First-principles data

* bcc Mo Σ13 (431)[-111] symmetric tilt grain boundary containing Au, 1 solute atom per 1.01 nm²: RPBE (remark: the same calculation in r2SCAN missed its lab check) segregation energy from a substitutional site in bulk Mo (negative if bound) (most stable site) -0.71 eV